- Y3ScS6 (No. 11): DFT-r2SCAN mean Bader basin volume V_Bader of Y 14.4 Å^3, mean Bader basin volume V_Bader of Sc 10.3 Å^3, mean Bader basin volume V_Bader of S 28.1 Å^3
- Cs2BaNb2O7 (C2/m): DFT-r2SCAN mean Bader basin volume V_Bader of Cs 32.1 Å^3, mean Bader basin volume V_Bader of Ba 21.0 Å^3, mean Bader basin volume V_Bader of Nb 9.2 Å^3, mean Bader basin volume V_Bader of O 13.8 Å^3
- K3NaMg2F9 (No. 164): DFT-r2SCAN mean Bader basin volume V_Bader of K 18.3 Å^3, mean Bader basin volume V_Bader of Na 7.1 Å^3, mean Bader basin volume V_Bader of Mg 4.3 Å^3, mean Bader basin volume V_Bader of F 14.9 Å^3
- Zr4MnRu3 (No. 123): DFT-r2SCAN mean Bader basin volume V_Bader of Zr 14.0 Å^3, mean Bader basin volume V_Bader of Mn 19.3 Å^3, mean Bader basin volume V_Bader of Ru 21.8 Å^3
- Sr3TiTa4O15 (No. 7): DFT-r2SCAN mean Bader basin volume V_Bader of Sr 16.9 Å^3, mean Bader basin volume V_Bader of Ti 6.8 Å^3, mean Bader basin volume V_Bader of Ta 9.0 Å^3, mean Bader basin volume V_Bader of O 14.2 Å^3
- YbRu3B2 (No. 191): DFT-r2SCAN mean Bader basin volume V_Bader of Yb 14.2 Å^3, mean Bader basin volume V_Bader of Ru 15.9 Å^3, mean Bader basin volume V_Bader of B 7.9 Å^3
- Ra2HfSe4 (No. 139): r2SCAN+rVV10 mean Bader basin volume V_Bader of Ra 32.6 Å^3, mean Bader basin volume V_Bader of Hf 12.8 Å^3, mean Bader basin volume V_Bader of Se 36.4 Å^3
- Hf2CrPt9 (P4/mmm): DFT-r2SCAN mean Bader basin volume V_Bader of Hf 11.2 Å^3, mean Bader basin volume V_Bader of Cr 9.9 Å^3, mean Bader basin volume V_Bader of Pt 17.3 Å^3